Calculated properties

Within HSE06, Cd2STe [Pmn21] is found to have a theoretical widest gap near the Fermi level of 1.210 eV and a theoretical gap between filled and empty levels of 1.210 eV.
Within HSE06, In2RbCsAs2O [Cm, no. 8] (remark: doubtful: it includes the strain energy of another functional's geometry) is found to have an energy of mixing from Cs2In2As2O and Rb2In2As2O in the C2/m structure of 1.991 meV/atom.
A sheet of Pt3TeSe5 [R3] (2 layers) was studied in HSE06+D3(BJ) (remark: doubtful), where its electron affinity equals 4.7 eV.
Co5Fe2Ti (100) [I4/mmm, no. 139] (7.7 Å thick film) was studied in PBEsol (remark: doubtful), where its work function equals 4.8 eV.
A neutral gold-on-palladium antisite defect (AuPd) in In3AuPd4 [P4/mmm, no. 123] (32-site supercell) was studied in HSE06, where its density of states within about 0.4 eV of the Fermi level equals 0.291 states/eV per atom.
Within HSE06, a neutral zinc monovacancy (VZn) (4-fold site) in AlZn3Pt4Sr2 [P-4m2, no. 115] (40-site supercell) is found to have a density of states within about 0.4 eV of the Fermi level of 0.274 states/eV per atom.
Zn2BeSSe2 [Imm2, no. 44] was studied in PBEsol, where its lowest optical phonon at the zone centre (negative if imaginary) equals 70.86 cm⁻¹, its mean electronic relative permittivity equals 6.574 and its long-wavelength refractive index (mean over directions) equals 2.564.
Within PET-MAD-S 1.6 (machine-learned potential), the neutral arsenic self-interstitial (As_i) in Al3Ga3As2Sb4 [Pmm2, no. 25] (24-atom supercell, elemental reference states) is found to have a formation energy of 2.4 eV.